Calculated properties

Within transition-state theory on r2SCAN+rVV10, the reaction O-H* + CoCp2 → O-Co(C5H5)* + CpH (CoCp2 = bis(cyclopentadienyl)cobalt) at a full inhibitor layer of bis(dimethylamino)dimethylsilane (bound by SiMe2(NMe2)2 + H* → SiC4H12N* + C2H7N; 2.1 per nm²), less one molecule per cell, on OH-terminated amorphous SiO$_2$ (4.1 OH nm⁻²) (1.45 nm² cell, gas at 10 Pa) (remark: not checked against measurements; from a constrained structure, not a true saddle; one patch of a glass that a learned potential made; the reference layer relaxed to a lower form; the slab has a lower form; with estimated vibrations) is found to have a log10 of the net rate per site in s⁻¹ at 150 °C, ignoring competing reactions of -10.0, a log10 of the net rate per site in s⁻¹ at 250 °C, ignoring competing reactions of -8.3 and a log10 of the net rate per site in s⁻¹ at 350 °C, ignoring competing reactions of -7.1. Within transition-state theory on rev-vdW-DF2//r2SCAN+rVV10, the reaction N-H* + MoO2Cl2 → N-MoO2Cl* + HCl at a full inhibitor layer of dichlorodimethylsilane (bound by SiMe2Cl2 + H* → SiC2H6Cl* + HCl; 2.6 per nm²), less one molecule per cell, on amorphous Si3N4 with 4.3 NH2 and 4.3 NH per nm² (1.16 nm² cell, gas at 10 Pa) (remark: not checked against measurements; from a constrained structure, not a true saddle; its edge-sharing tetrahedra may be unusually reactive; one patch of a glass that a learned potential made; the products lie above the transition state; the slab has a lower form; with estimated vibrations) is found to have a log10 of the net rate per site in s⁻¹ at 250 °C, ignoring competing reactions of -0.2, a log10 of the net rate per site in s⁻¹ at 400 °C, ignoring competing reactions of 0.2 and a log10 of the net rate per site in s⁻¹ at 550 °C, ignoring competing reactions of 0.5. The reaction [C6H5N]H* + HfCp(NMe2)3 → [C6H5N]Hf(C5H5)(NMe2)2* + HNMe2 (HfCp(NMe2)3 = (cyclopentadienyl)tris(dimethylamido)hafnium) at a full inhibitor layer of aniline (bound by aniline → C6H6N* + ½ H2; 1.9 per nm²) on clean Ru(0001) surface (1.57 nm² cell, gas at 10 Pa) was studied in transition-state theory on r2SCAN+rVV10 (remark: not checked against measurements; with estimated vibrations), where its log10 of the net rate per site in s⁻¹ at 150 °C, ignoring competing reactions equals -1.0, its log10 of the net rate per site in s⁻¹ at 250 °C, ignoring competing reactions equals -2.1 and its log10 of the net rate per site in s⁻¹ at 350 °C, ignoring competing reactions equals -2.9.